DFT results

Formula, Case, Method, Remark, Initial-state ΔBE(Ga 1s) vs. the Ga mean in the defect-free film [eV], "Initial-state contribution to the Ga 1s binding energy shift, referenced to the same atom with no defect present [eV]"
amorphous InGaZnO4 quenched at 270 K/ps, "Ga atom (bonded to 4 O; 3.66 Å from the defect) at an O vacancy holding one H (charge +1; as H on metal; the missing O was bonded to 2 In, 1 Ga and 1 Zn; nearest metals Ga at 1.8 Å, Zn at 2.2 Å, In at 2.6 Å, In at 2.8 Å and Ga at 3.3 Å)", r2SCAN, "not checked against measurements; a learned potential made the glass; without the cell's charged background, about 0.2 eV higher per unit of positive charge; with the core hole its sign may differ", 0.06, 0.04